Calculated properties

a mean-field microkinetic model on optB88-vdW//rev-vdW-DF2 (worse than guessing on published processes) run on thermal ALD of Pt on Pt(111) from Pt(MeCp)(CH3)3, then NH3, then H2, doses: 10 Pa for 2 s then 100 Pa for 10 s then 100 Pa for 10 s, with 5 s purges (remark: this model missed its lab check; the model has no sink for the precursor's carbon, so any that stays limits growth; self-limited growth, with solid C favoured) finished: net Pt growth per cycle (400 °C) = 1.8 atoms/nm²